DFT results

Within PW91, Mg3HgSTe3(11-20) surface (P3m1, #156) (film thickness 11.1 Å) (remark: doubtful: it includes the strain energy of another functional's geometry) is found to have a surface energy per unit area of 0.24 J m-2. TiGeSi(001) surface (C2/c, #15) (film thickness 6.5 Å) was studied in DFT-LDA (remark: doubtful: it includes the strain energy of another functional's geometry), where its surface energy per unit area equals 2.07 J m-2.